compound	symmetry	case	theory	remark	result
Cl1 Cs1 F2	No. 166	-	HSE06	doubtful: it relaxed to a cell whose proportions differ from the given one's by over 8%	formation enthalpy -1.72 eV/atom
Hf2V3Co	R-3m	at 5 GPa	SCAN	-	electronic density of states near the Fermi level (within about 0.2 eV) 0.730 states/eV per atom
Ge1 Ni6 Si1	No. 123	+1% uniaxial strain along [100]	PET-OMat-S (machine-learned potential)	-	volume 11.1 Å³/atom
Cu8Ru	I4/mmm	-	GFN1-xTB (tight binding)	-	B0 78 GPa
Fe3 Ga4 Ru1	No. 123	-	r²SCAN	doubtful: it relaxed to a cell whose proportions differ from the given one's by over 8%	electronic density of states near the Fermi level (within about 0.2 eV) 0.604 states/eV per atom; spin polarization near EF -51.16 %; maximum local spin moment 2.323 μB
Hg1 S1	No. 160	-	r²SCAN	-	Voigt–Reuss–Hill shear modulus 14.53 GPa; Hill-averaged Young's modulus 40.25 GPa; C11 79.59 GPa; C12 51.50 GPa; C13 43.21 GPa; C33 89.53 GPa
F5 Ga2 O1 W1	No. 107	-	LDA	doubtful: the average over energy may be far from the value at the Fermi level itself, and can even change the other way	electronic density of states near the Fermi level (within about 0.2 eV) 0.581 states/eV per atom
Ga8 S3 Se4 Te1	No. 156	-	MS0	doubtful: it includes the strain energy of another functional's geometry	formation enthalpy -0.55 eV/atom